Crystal  Space group  Case  Method  Remark  Result
MnAsS4  -  Ge substitutional on As (Ge_As) in a sheet, 1 of 6 replaced  HSE  -  DOS within ~0.4 eV of EF 0.140 states/eV per atom; spin polarization near the Fermi level 1.04 %; total spin moment ms of the cell 13.79 μ_B; largest on-site spin moment 3.209 μ_B
Ga4BAs4Sb  R3m  (11-20) surface, 3.9 Å film  GGA-PBEsol  -  surface energy 0.4 J/m²
NiBiF5  C2/c, No. 15  S substitutional on F (S_F) (site 1 of 3), 1 of 20 replaced  HSE  not the ground state  calculated largest gap near EF 2.353 eV; calculated ε(lowest unoccupied) − ε(highest occupied) 1.910 eV; total spin moment ms of the cell 9 μ_B; largest on-site spin moment 1.802 μ_B
hP12-tungsten diboride  P6_3/mmc, No. 194  vanadium substitutional on W, 1 of 16 replaced  GGA-PBEsol  -  DOS within ~0.4 eV of EF 0.268 states/eV per atom
Sr2MnTe2F2  P-4m2, No. 115  -  GGA-PBEsol  -  largest on-site spin moment 3.996 μ_B
LaGe2TaO8  I-4  Al substituting for Ge (site 1 of 2), 1 in 4  GGA-PBEsol  -  substitution energy -1.3 eV
YSc4  I4/m  (110) surface, 5.2 Å film  HSE  doubtful: it includes the strain energy of another functional's geometry  surface energy 1.3 J/m²
Sr3SbBr3  Pm-3m, No. 221  neutral Sb on the Br site (Sb_Br), supercell size: 28 atoms  B1WC  -  calculated largest gap near EF 0.793 eV; total spin moment ms of the cell 2 μ_B; largest on-site spin moment 0.736 μ_B
neptunium diarsenide  P4/nmm, No. 129  neutral Np monovacancy (V_Np), supercell size: 24 atoms  HISS  doubtful  total spin moment ms of the cell 20.08 μ_B
Ag2HgBr2I2  C2, No. 5  Cu substitutional on Ag (Cu_Ag) (site 1 of 2), 1 of 10 replaced  GGA-PBEsol  -  calculated largest gap near EF 0.830 eV; calculated ε(lowest unoccupied) − ε(highest occupied) 0.830 eV
LaSb5O12  R-3m, No. 166  Sm substitutional on La (Sm_La), 1 of 4 replaced  r²SCAN  -  substitution energy 1.3 eV
La2Pt3AgSi4  P-4m2, No. 115  neutral Si monovacancy (V_Si) (site 1 of 3), supercell size: 40 atoms, reference: pure elements  r2SCAN+SOC  doubtful: it includes the strain energy of another functional's geometry  formation enthalpy 1.8 eV
NbRhSb  F-43m  -  HSE  doubtful: it includes the strain energy of another functional's geometry  E_form -0.5 eV/atom
Sc2Ni6Si(100) slab  C2/m, No. 12  t_film = 8.3 Å  r²SCAN  -  ⟨dNN⟩ 2.334 Å; separation of the film's two opposite outermost atomic planes 6.553 Å; shortest interatomic distance 2.206 Å
Ca2YGa6  -  (10-10)-oriented film, approximately 13 Å in thickness, {11-20}-oriented with respect to the parent hexagonal axes  GGA-PBEsol  -  lattice parameter along the a axis 3.802 Å; lattice parameter b 7.530 Å; ⟨dNN⟩ 2.732 Å; vertical distance between the top and bottom atoms 11.21 Å
La4Pd2Ag5  P2/m, No. 10  -  MACE-MPA-0 (machine-learned potential)  -  E_form -0.4 eV/atom